Simulation summary

crystal & symmetry & method & remark & ΔH_mix relative to YAgPb (P-62m) and YAgSi (P-62m) [meV per atom] \\
\hline
Y₃Ag₃Pb₂Si & P-62m & LDA & doubtful: it includes the strain energy of another functional's geometry & 33.6 \\